amorphous In-Ga oxide (In:Ga = 1:5), O atom (bonded to 1 In and 2 Ga at 1.81 to 2.13 Å), defect-free, quenched sample 4 by HSE06 on r²SCAN geometries (remark: such values missed their lab check; a learned potential made the glass) → quadrupole coupling C_Q of ¹⁷O 4.92 MHz
indium zinc oxide (amorphous, 5 In per 1 Zn), O atom (bonded to 4 In; 3.04 Å from the defect) at an O vacancy (charge +2; the missing O was bonded to 3 In; nearest metals In at 1.9 Å, In at 2.1 Å, In at 3.0 Å, In at 3.6 Å and In at 3.7 Å) by r2SCAN (remark: such values missed their lab check; a learned potential made the glass; includes a lasting rearrangement of the glass; the sign means little, as η is near 1) → quadrupole coupling C_Q of ¹⁷O -3.12 MHz, field-gradient asymmetry η 0.92
amorphous Ga-Zn oxide (Ga:Zn = 1:2), O atom (bonded to 1 Ga and 3 Zn; 3.85 Å from the defect) at an O vacancy (charge +2; the missing O was bonded to 1 Ga and 3 Zn; nearest metals Zn at 2.1 Å, Ga at 2.3 Å, Zn at 2.5 Å, Zn at 2.7 Å and Zn at 2.9 Å) by r2SCAN (remark: such values missed their lab check; a learned potential made the glass; includes a lasting rearrangement of the glass; the sign means little, as η is near 1) → quadrupole coupling C_Q of ¹⁷O 3.07 MHz, field-gradient asymmetry η 0.90
Ga2O3 in the amorphous phase, O atom (bonded to 3 Ga; 2.81 Å from the defect) at an O vacancy holding two H (charge +2; as one H on metal and a hydroxyl; the missing O was bonded to 3 Ga; nearest metals Ga at 1.9 Å, Ga at 2.3 Å, Ga at 2.5 Å, Ga at 2.7 Å and Ga at 2.9 Å) by r2SCAN (remark: such values missed their lab check; a learned potential made the glass) → quadrupole coupling C_Q of ¹⁷O 5.00 MHz, field-gradient asymmetry η 0.84
a-In–Ga–Zn–O with cation ratio In:Ga:Zn = 1:3:2, O atom (bonded to 2 Ga and 1 Zn; 3.09 Å from the defect) at interstitial H (charge +1; as a hydroxyl; nearest metals Zn at 2.3 Å, In at 2.6 Å, Ga at 2.8 Å, Zn at 2.9 Å and Ga at 2.9 Å) by HSE06 on r²SCAN geometries (remark: such values missed their lab check; a learned potential made the glass; includes a lasting rearrangement of the glass; the sign means little, as η is near 1) → quadrupole coupling C_Q of ¹⁷O -3.88 MHz
gallium zinc oxide (amorphous, 1 Ga per 5 Zn), O atom (bonded to 4 Zn at 1.86 to 2.06 Å), defect-free, melt-quenched sample 4 by HSE06 on r²SCAN geometries (remark: such values missed their lab check; a learned potential made the glass) → quadrupole coupling C_Q of ¹⁷O 2.20 MHz
amorphous In-Ga oxide (In:Ga = 3:1), O atom (bonded to 4 In at 2.12 to 2.52 Å), defect-free, quenched sample 8 by r2SCAN (remark: such values missed their lab check; a learned potential made the glass) → quadrupole coupling C_Q of ¹⁷O 2.10 MHz, field-gradient asymmetry η 0.30
gallium zinc oxide (amorphous, 1 Ga per 1 Zn), O atom (bonded to 1 Ga and 2 Zn; 3.40 Å from the defect) at an O vacancy (charge 0; the missing O was bonded to 2 Ga and 1 Zn; nearest metals Ga at 1.5 Å, Ga at 1.6 Å, Zn at 2.3 Å, Zn at 3.3 Å and Ga at 3.6 Å) by LAK on r²SCAN geometries (remark: such values missed their lab check; a learned potential made the glass; the sign means little, as η is near 1) → quadrupole coupling C_Q of ¹⁷O 4.04 MHz